Computed values

At the LAK on r2SCAN geometries level, an O atom (bonded to 1 In and 3 Zn; 3.36 Å from the defect) at an O vacancy holding two H (charge +2; as one H on metal and a hydroxyl; the missing O was bonded to 3 In and 1 Zn; nearest metals In at 2.1 Å, In at 2.1 Å, In at 2.6 Å, Zn at 2.7 Å and Ga at 3.2 Å) in amorphous InGaZnO4 generated with a cooling rate of 3 K/ps (remark: such values missed their lab check; a learned potential made the glass) shows a C_Q(¹⁷O) of -1.52 MHz.